Computed values

1. NiTa2S6 in C2/m, nanosheet, 2-layer: HSE06+D3(BJ) (remark: doubtful) calculated energy band gap 0.3 eV
2. SrRh6Sn3As in P-6m2: PBEsol+DMFT largest persistent d-electron local moment in the paramagnet 0.060 μ_B, largest instantaneous d-electron local moment 1.166 μ_B
3. UWB4 in Cmmm, hafnium atom occupying a uranium lattice site, 1 in every 4 substituted: HSE06 (remark: doubtful: it includes the strain energy of another functional's geometry) substitution energy 0.7 eV
4. Sr2MgPt4Ga3 in P-4m2, neutral platinum on the gallium site (8-fold site), 40-site supercell, all Δμ = 0 relative to the elemental phases: HSE06 (remark: doubtful: it includes the strain energy of another functional's geometry) defect formation energy 0.3 eV
5. Fe4Al3Si in P4/mmm: LDA net magnetization 0.2 μ_B/atom
6. Ca5AuZn4 in P4/mmm, (110) surface, 7.6 Å film: r2SCAN average nearest-neighbor distance ⟨dNN⟩ 3.061 angstrom, distance between the top and bottom atomic planes of the slab 5.221 angstrom, shortest interatomic contact 2.971 angstrom
7. Co3Ni4Al7 in Pm, neutral vacancy on the aluminum sublattice (site 1 of 7), 28-site supercell, all Δμ = 0 relative to the elemental phases: MS-B86bl (remark: doubtful: it includes the strain energy of another functional's geometry) defect formation energy 3.0 eV
8. CaPd7 in Fm-3m, neutral vacancy on the palladium sublattice (next to 2 Ca and 10 Pd), 32-atom supercell: r2SCAN density of electronic states g(E) within roughly 0.4 eV on either side of the Fermi level 1.091 states/eV per atom